Relaxed structures from a DFT study of S on Ge's site at the Lomer edge dislocation in Ge (Fd-3m)

They can include metastable forms and reference structures, such as a clean host or a free molecule. Learned potentials proposed many of the starting structures, and made any amorphous part.

The defect in the dipole's cell (Ge559S, charge +2), relaxed in r2SCAN:
560
Lattice="19.962 -20.1924 -2.0262 19.9653 20.1924 1.9898 0 0 16.0607" pbc="T T T"
Ge 20.018 -18.037 -0.018
Ge 22.133 -16.588 -0.021
Ge 18.14 -16.531 -0.019
Ge 20.49 -12.268 -0.02
Ge 24.5 -12.271 -0.024
Ge 16.585 -12.201 -0.015
Ge 12.661 -12.063 -0.012
Ge 18.564 -10.788 -0.017
Ge 22.501 -10.818 -0.023
Ge 26.569 -10.848 -0.026
Ge 10.643 -10.749 -0.009
Ge 14.667 -10.748 -0.014
Ge 8.648 -6.769 -0.007
Ge 12.642 -6.766 -0.012
Ge 16.518 -6.603 -0.015
Ge 20.391 -6.491 -0.021
Ge 24.423 -6.453 -0.025
Ge 28.553 -6.312 -0.028
Ge 32.659 -6.312 -0.03
Ge 10.643 -5.471 -0.01
Ge 6.783 -5.263 -0.007
Ge 14.507 -5.26 -0.013
Ge 18.355 -5.053 -0.018
Ge 22.333 -5.034 -0.021
Ge 26.397 -4.961 -0.028
Ge 34.816 -4.962 -0.034
Ge 30.606 -4.782 -0.033
Ge 9.399 -1.309 -0.009
Ge 11.891 -1.309 -0.01
Ge 5.638 -0.821 -0.003
Ge 15.652 -0.819 -0.016
Ge 1.61 -0.746 -0.001
Ge 19.686 -0.745 -0.019
Ge 23.723 -0.699 -0.023
Ge 37.506 -0.699 -0.035
Ge 27.816 -0.577 -0.025
Ge 33.436 -0.55 -0.001
Ge 19.688 -19.444 1.993
Ge 22.333 -15.158 1.987
Ge 18.359 -15.13 1.995
Ge 20.398 -13.693 1.987
Ge 24.424 -13.737 1.983
Ge 16.525 -13.582 1.981
Ge 10.645 -9.417 2
Ge 14.662 -9.413 1.995
Ge 18.557 -9.395 1.991
Ge 22.498 -9.367 1.984
Ge 26.568 -9.345 1.981
Ge 30.607 -9.338 1.979
Ge 8.63 -8.098 2
Ge 12.657 -8.094 1.996
Ge 16.589 -7.972 1.993
Ge 20.488 -7.918 1.988
Ge 24.5 -7.92 1.983
Ge 28.581 -7.83 1.98
Ge 10.645 -4.171 1.998
Ge 6.872 -3.903 2
Ge 14.42 -3.901 1.995
Ge 18.17 -3.637 1.989
Ge 22.149 -3.601 1.986
Ge 26.26 -3.501 1.981
Ge 34.964 -3.505 1.975
Ge 30.599 -3.251 1.978
Ge 8.873 -2.596 1.998
Ge 12.417 -2.597 1.998
Ge 5.194 -2.218 2.004
Ge 16.096 -2.215 1.991
Ge 20.047 -2.152 1.989
Ge 24.067 -2.113 1.986
Ge 37.154 -2.114 1.971
Ge 28.239 -1.984 1.982
Ge 32.979 -1.994 1.974
Ge 8.27 1.973 2.001
Ge 13.015 1.973 1.994
Ge 4.091 2.114 2.005
Ge 17.189 2.114 1.99
Ge 21.215 2.156 1.987
Ge 25.167 2.214 1.985
Ge 36.029 2.196 1.973
Ge 28.848 2.59 1.981
S 32.37 2.609 1.977
Ge 10.642 3.242 1.998
Ge 6.295 3.497 2.001
Ge 14.988 3.497 1.994
Ge 19.106 3.603 1.991
Ge 23.091 3.646 1.987
Ge 26.839 3.916 1.983
Ge 34.409 3.951 1.977
Ge 30.608 4.177 1.978
Ge 8.62 7.827 1.999
Ge 12.671 7.827 1.996
Ge 16.754 7.921 1.993
Ge 20.766 7.923 1.989
Ge 24.669 7.983 1.985
Ge 28.606 8.109 1.983
Ge 10.645 9.334 1.997
Ge 14.683 9.344 1.995
Ge 18.753 9.372 1.992
Ge 22.694 9.402 1.986
Ge 26.594 9.425 1.984
Ge 24.741 13.582 1.984
Ge 16.833 13.74 1.993
Ge 20.864 13.7 1.99
Ge 22.902 15.133 1.988
Ge 18.922 15.158 1.99
Ge 33.436 -0.551 3.949
Ge 20.057 -18.038 4
Ge 22.158 -16.59 3.995
Ge 18.185 -16.546 4.001
Ge 20.489 -12.268 3.996
Ge 24.499 -12.271 3.991
Ge 16.578 -12.212 3.999
Ge 12.658 -12.064 4.018
Ge 10.641 -10.753 4.006
Ge 14.666 -10.753 4.002
Ge 18.557 -10.795 3.994
Ge 22.499 -10.819 3.992
Ge 26.569 -10.849 3.989
Ge 8.647 -6.77 4.008
Ge 12.642 -6.766 4.004
Ge 16.518 -6.603 4.001
Ge 20.391 -6.491 3.994
Ge 24.423 -6.453 3.99
Ge 28.553 -6.312 3.987
Ge 32.658 -6.312 3.985
Ge 10.643 -5.471 4.006
Ge 6.783 -5.263 4.008
Ge 14.506 -5.261 4.003
Ge 18.355 -5.053 3.997
Ge 22.333 -5.034 3.994
Ge 26.397 -4.96 3.99
Ge 34.814 -4.961 3.985
Ge 30.605 -4.782 3.989
Ge 9.399 -1.31 4.006
Ge 11.891 -1.31 4.005
Ge 5.638 -0.821 4.011
Ge 15.652 -0.819 3.999
Ge 1.61 -0.748 4.013
Ge 19.685 -0.745 3.997
Ge 23.722 -0.699 3.994
Ge 37.508 -0.701 3.978
Ge 27.814 -0.575 3.987
Ge 7.865 0.557 4.009
Ge 13.423 0.558 4.001
Ge 3.762 0.696 4.013
Ge 17.529 0.697 3.998
Ge 21.57 0.75 3.996
Ge 25.596 0.824 3.998
Ge 35.64 0.827 3.998
Ge 29.33 1.318 4
Ge 31.826 1.272 4.046
Ge 10.645 4.777 4.005
Ge 6.435 4.958 4.008
Ge 14.856 4.958 4.002
Ge 18.921 5.036 3.998
Ge 22.9 5.06 3.995
Ge 26.748 5.268 3.994
Ge 34.451 5.284 4.017
Ge 30.654 5.471 4.013
Ge 8.593 6.308 4.006
Ge 12.697 6.308 4.004
Ge 16.828 6.454 4.001
Ge 20.86 6.495 3.997
Ge 24.734 6.613 3.991
Ge 28.626 6.753 3.969
Ge 32.615 6.813 3.992
Ge 14.685 10.848 4.003
Ge 18.756 10.825 4
Ge 22.697 10.795 3.994
Ge 26.598 10.765 3.991
Ge 24.67 12.211 3.992
Ge 16.752 12.274 4.001
Ge 20.766 12.273 3.997
Ge 12.67 12.362 4.004
Ge 23.089 16.55 3.996
Ge 19.11 16.59 3.998
Ge 21.212 18.037 3.995
Ge 19.69 -19.445 6.007
Ge 22.337 -15.156 6.003
Ge 18.362 -15.126 6.008
Ge 20.4 -13.695 6.003
Ge 24.427 -13.737 5.999
Ge 16.524 -13.578 6.01
Ge 10.643 -9.42 6.015
Ge 14.663 -9.415 6.01
Ge 18.555 -9.399 6.004
Ge 22.498 -9.367 5.999
Ge 26.567 -9.345 5.997
Ge 30.607 -9.337 5.994
Ge 8.63 -8.099 6.015
Ge 12.656 -8.098 6.01
Ge 16.588 -7.973 6.008
Ge 20.486 -7.92 6.001
Ge 24.5 -7.919 5.998
Ge 28.581 -7.83 5.996
Ge 10.643 -4.172 6.014
Ge 6.871 -3.903 6.015
Ge 14.419 -3.901 6.011
Ge 18.169 -3.637 6.004
Ge 22.148 -3.602 6.001
Ge 26.26 -3.497 5.996
Ge 34.943 -3.479 5.978
Ge 30.597 -3.238 5.991
Ge 8.872 -2.596 6.013
Ge 12.416 -2.598 6.013
Ge 5.192 -2.218 6.019
Ge 16.096 -2.216 6.007
Ge 20.046 -2.152 6.005
Ge 24.065 -2.113 6.004
Ge 37.149 -2.11 5.989
Ge 28.233 -1.974 6.004
Ge 32.96 -1.946 5.988
Ge 8.276 1.972 6.016
Ge 13.016 1.972 6.009
Ge 4.11 2.112 6.021
Ge 17.184 2.114 6.005
Ge 21.204 2.156 6.003
Ge 25.149 2.219 6.004
Ge 36.082 2.223 6.002
Ge 28.831 2.612 6.013
Ge 32.391 2.628 6.012
Ge 10.645 3.241 6.013
Ge 6.305 3.498 6.016
Ge 14.986 3.497 6.01
Ge 19.099 3.603 6.006
Ge 23.078 3.646 6.004
Ge 26.823 3.908 6
Ge 34.406 3.905 6.01
Ge 30.605 4.179 6.02
Ge 8.62 7.827 6.014
Ge 12.671 7.826 6.011
Ge 16.754 7.921 6.009
Ge 20.767 7.922 6.004
Ge 24.671 7.981 6
Ge 28.614 8.089 5.987
Ge 10.645 9.334 6.013
Ge 14.683 9.344 6.01
Ge 18.754 9.372 6.007
Ge 22.696 9.4 6.001
Ge 26.604 9.413 5.989
Ge 24.74 13.582 5.999
Ge 16.832 13.741 6.01
Ge 20.863 13.701 6.005
Ge 22.902 15.133 6.003
Ge 18.921 15.159 6.006
Ge 20.055 -18.035 8.012
Ge 22.158 -16.59 8.009
Ge 18.18 -16.547 8.011
Ge 20.491 -12.267 8.011
Ge 24.501 -12.27 8.006
Ge 16.587 -12.204 8.015
Ge 12.66 -12.074 8.018
Ge 10.643 -10.758 8.021
Ge 14.665 -10.756 8.016
Ge 18.561 -10.79 8.013
Ge 22.501 -10.818 8.007
Ge 26.57 -10.848 8.005
Ge 8.645 -6.77 8.023
Ge 12.64 -6.769 8.018
Ge 16.518 -6.604 8.015
Ge 20.388 -6.494 8.01
Ge 24.423 -6.452 8.005
Ge 28.554 -6.309 8.001
Ge 32.657 -6.307 7.999
Ge 10.642 -5.473 8.021
Ge 6.782 -5.263 8.023
Ge 14.505 -5.263 8.018
Ge 18.354 -5.054 8.012
Ge 22.331 -5.036 8.01
Ge 26.397 -4.958 8.005
Ge 34.807 -4.947 7.992
Ge 30.606 -4.775 8.001
Ge 9.399 -1.31 8.021
Ge 11.89 -1.31 8.02
Ge 5.639 -0.822 8.027
Ge 15.651 -0.819 8.014
Ge 1.611 -0.748 8.029
Ge 19.682 -0.745 8.012
Ge 23.718 -0.695 8.01
Ge 37.501 -0.694 7.996
Ge 27.815 -0.556 8.007
Ge 33.398 -0.551 8.004
Ge 7.866 0.557 8.024
Ge 13.422 0.557 8.017
Ge 3.764 0.695 8.028
Ge 17.526 0.697 8.013
Ge 21.565 0.75 8.01
Ge 25.592 0.823 8.01
Ge 35.627 0.822 8.003
Ge 29.356 1.305 8.01
Ge 31.845 1.295 8.005
Ge 10.646 4.776 8.021
Ge 6.437 4.959 8.024
Ge 14.855 4.959 8.017
Ge 18.919 5.037 8.013
Ge 22.895 5.062 8.011
Ge 26.745 5.27 8.008
Ge 34.474 5.279 8.009
Ge 30.612 5.494 8.016
Ge 8.594 6.309 8.022
Ge 12.696 6.308 8.019
Ge 16.827 6.455 8.016
Ge 20.856 6.497 8.013
Ge 24.732 6.612 8.008
Ge 28.608 6.776 8.006
Ge 32.611 6.784 8.004
Ge 14.685 10.848 8.018
Ge 18.757 10.825 8.015
Ge 22.698 10.795 8.008
Ge 26.601 10.758 7.999
Ge 24.674 12.206 8.003
Ge 16.752 12.274 8.016
Ge 20.767 12.273 8.012
Ge 12.67 12.364 8.02
Ge 23.087 16.55 8.012
Ge 19.105 16.593 8.013
Ge 21.209 18.038 8.011
Ge 19.69 -19.446 10.017
Ge 22.337 -15.156 10.016
Ge 18.362 -15.127 10.016
Ge 20.4 -13.695 10.017
Ge 24.426 -13.737 10.014
Ge 16.524 -13.579 10.021
Ge 10.642 -9.42 10.027
Ge 14.663 -9.415 10.021
Ge 18.554 -9.399 10.023
Ge 22.498 -9.367 10.015
Ge 26.568 -9.343 10.012
Ge 30.607 -9.335 10.009
Ge 8.629 -8.099 10.031
Ge 12.655 -8.098 10.027
Ge 16.588 -7.973 10.023
Ge 20.486 -7.92 10.02
Ge 24.5 -7.918 10.013
Ge 28.582 -7.827 10.01
Ge 10.644 -4.172 10.028
Ge 6.871 -3.903 10.031
Ge 14.419 -3.901 10.025
Ge 18.169 -3.637 10.019
Ge 22.148 -3.601 10.016
Ge 26.261 -3.496 10.011
Ge 34.952 -3.494 10.006
Ge 30.602 -3.239 10.008
Ge 8.872 -2.596 10.028
Ge 12.416 -2.598 10.027
Ge 5.193 -2.218 10.034
Ge 16.096 -2.216 10.021
Ge 20.046 -2.152 10.02
Ge 24.064 -2.113 10.016
Ge 37.151 -2.113 10.002
Ge 28.233 -1.973 10.012
Ge 32.975 -1.977 10.005
Ge 8.276 1.972 10.031
Ge 13.015 1.972 10.024
Ge 4.11 2.112 10.036
Ge 17.183 2.114 10.021
Ge 21.202 2.157 10.018
Ge 25.147 2.221 10.015
Ge 36.073 2.226 10.003
Ge 28.834 2.607 10.011
Ge 32.384 2.608 10.009
Ge 10.644 3.241 10.028
Ge 6.305 3.498 10.031
Ge 14.985 3.497 10.025
Ge 19.097 3.603 10.021
Ge 23.076 3.645 10.018
Ge 26.827 3.903 10.012
Ge 34.39 3.904 10.007
Ge 30.61 4.174 10.008
Ge 8.62 7.827 10.03
Ge 12.671 7.827 10.027
Ge 16.753 7.922 10.024
Ge 20.764 7.925 10.02
Ge 24.667 7.984 10.015
Ge 28.597 8.112 10.012
Ge 10.645 9.335 10.029
Ge 14.683 9.345 10.026
Ge 18.751 9.375 10.024
Ge 22.694 9.402 10.017
Ge 26.591 9.429 10.014
Ge 24.744 13.575 10.014
Ge 16.826 13.749 10.019
Ge 20.863 13.7 10.02
Ge 22.904 15.129 10.018
Ge 18.921 15.16 10.02
Ge 20.057 -18.038 12.024
Ge 22.158 -16.59 12.023
Ge 18.186 -16.547 12.021
Ge 20.489 -12.268 12.025
Ge 24.499 -12.271 12.021
Ge 16.578 -12.213 12.031
Ge 12.658 -12.065 12.018
Ge 10.641 -10.754 12.036
Ge 14.666 -10.753 12.03
Ge 18.557 -10.795 12.033
Ge 22.499 -10.818 12.022
Ge 26.569 -10.848 12.019
Ge 8.647 -6.769 12.038
Ge 12.641 -6.766 12.033
Ge 16.518 -6.603 12.031
Ge 20.391 -6.49 12.025
Ge 24.424 -6.452 12.021
Ge 28.554 -6.308 12.019
Ge 32.657 -6.307 12.017
Ge 10.642 -5.471 12.036
Ge 6.782 -5.262 12.039
Ge 14.506 -5.261 12.033
Ge 18.354 -5.053 12.027
Ge 22.333 -5.034 12.024
Ge 26.397 -4.958 12.019
Ge 34.808 -4.947 12.019
Ge 30.606 -4.776 12.015
Ge 9.399 -1.31 12.036
Ge 11.891 -1.31 12.035
Ge 5.639 -0.822 12.042
Ge 15.651 -0.819 12.029
Ge 1.611 -0.749 12.043
Ge 19.683 -0.745 12.027
Ge 23.718 -0.696 12.023
Ge 37.502 -0.695 12.008
Ge 27.816 -0.558 12.018
Ge 33.399 -0.551 12.007
Ge 7.866 0.556 12.039
Ge 13.422 0.557 12.032
Ge 3.764 0.695 12.043
Ge 17.526 0.697 12.028
Ge 21.566 0.75 12.024
Ge 25.592 0.822 12.02
Ge 35.628 0.821 12.003
Ge 29.356 1.304 12.011
Ge 31.845 1.294 12.013
Ge 10.646 4.776 12.036
Ge 6.437 4.959 12.039
Ge 14.855 4.959 12.032
Ge 18.918 5.037 12.028
Ge 22.896 5.062 12.024
Ge 26.744 5.27 12.016
Ge 34.475 5.278 12.004
Ge 30.612 5.493 12.001
Ge 8.594 6.309 12.037
Ge 12.696 6.308 12.034
Ge 16.826 6.455 12.031
Ge 20.857 6.497 12.027
Ge 24.732 6.612 12.021
Ge 28.608 6.776 12.017
Ge 32.612 6.783 12.011
Ge 18.752 10.831 12.031
Ge 22.697 10.795 12.025
Ge 26.6 10.759 12.029
Ge 14.684 10.851 12.033
Ge 24.673 12.207 12.027
Ge 16.746 12.284 12.031
Ge 20.766 12.275 12.028
Ge 12.669 12.367 12.034
Ge 23.088 16.548 12.025
Ge 19.106 16.592 12.029
Ge 21.211 18.036 12.025
Ge 19.687 -19.443 14.032
Ge 22.333 -15.158 14.032
Ge 18.359 -15.131 14.029
Ge 20.398 -13.694 14.032
Ge 24.424 -13.737 14.029
Ge 16.525 -13.583 14.05
Ge 10.645 -9.418 14.042
Ge 14.662 -9.413 14.037
Ge 18.557 -9.395 14.036
Ge 22.498 -9.367 14.03
Ge 26.568 -9.344 14.027
Ge 30.608 -9.337 14.024
Ge 8.63 -8.098 14.046
Ge 12.657 -8.094 14.041
Ge 16.589 -7.972 14.038
Ge 20.488 -7.917 14.033
Ge 24.5 -7.919 14.028
Ge 28.582 -7.83 14.024
Ge 10.644 -4.171 14.043
Ge 6.871 -3.902 14.046
Ge 14.419 -3.9 14.041
Ge 18.17 -3.637 14.034
Ge 22.149 -3.601 14.031
Ge 26.26 -3.498 14.027
Ge 34.945 -3.48 14.034
Ge 30.599 -3.239 14.025
Ge 8.872 -2.595 14.044
Ge 12.416 -2.598 14.043
Ge 5.192 -2.217 14.05
Ge 16.096 -2.215 14.037
Ge 20.047 -2.152 14.034
Ge 24.065 -2.113 14.029
Ge 37.149 -2.11 14.016
Ge 28.234 -1.976 14.02
Ge 32.962 -1.947 14.022
Ge 8.276 1.972 14.047
Ge 13.016 1.972 14.04
Ge 17.185 2.113 14.036
Ge 21.204 2.156 14.032
Ge 25.149 2.218 14.027
Ge 36.084 2.222 14.005
Ge 28.83 2.611 14.008
Ge 32.392 2.627 14.005
Ge 10.644 3.241 14.044
Ge 6.305 3.497 14.046
Ge 14.986 3.497 14.04
Ge 19.099 3.603 14.036
Ge 23.078 3.645 14.032
Ge 26.822 3.908 14.023
Ge 34.407 3.904 14.004
Ge 30.605 4.178 13.997
Ge 8.62 7.827 14.045
Ge 12.671 7.827 14.042
Ge 16.754 7.922 14.039
Ge 20.766 7.924 14.034
Ge 24.671 7.981 14.03
Ge 28.614 8.088 14.037
Ge 10.645 9.335 14.043
Ge 14.683 9.345 14.04
Ge 18.753 9.374 14.037
Ge 22.696 9.4 14.033
Ge 26.604 9.413 14.039
Ge 24.739 13.583 14.031
Ge 16.826 13.749 14.045
Ge 20.862 13.702 14.037
Ge 22.901 15.134 14.034
Ge 18.92 15.161 14.037
Ge 4.11 2.112 14.05
Ge 13.423 0.558 16.047
Ge 17.529 0.697 16.043
Ge 21.57 0.75 16.039
Ge 25.597 0.823 16.034
Ge 35.639 0.828 16.009
Ge 29.326 1.319 16.022
Ge 31.822 1.271 15.971
Ge 14.856 4.958 16.048
Ge 18.921 5.036 16.043
Ge 22.9 5.06 16.04
Ge 26.749 5.267 16.031
Ge 34.451 5.282 15.996
Ge 30.655 5.472 16.004
Ge 12.697 6.308 16.049
Ge 16.828 6.455 16.046
Ge 20.859 6.497 16.043
Ge 24.735 6.612 16.039
Ge 32.617 6.813 16.025
Ge 14.685 10.848 16.048
Ge 18.757 10.825 16.045
Ge 22.697 10.795 16.039
Ge 26.598 10.765 16.037
Ge 24.671 12.211 16.038
Ge 16.752 12.273 16.046
Ge 20.766 12.273 16.042
Ge 12.67 12.364 16.048
Ge 19.105 16.593 16.045
Ge 23.086 16.552 16.042
Ge 21.208 18.039 16.042
Ge 7.865 0.557 16.055
Ge 3.762 0.696 16.058
Ge 10.645 4.777 16.05
Ge 6.435 4.958 16.055
Ge 8.593 6.309 16.052
Ge 28.626 6.752 16.056
